When BaSn2O5(111) (space group Pnma) is calculated with r²SCAN, the surface energy σ is 0.95 J/m^2.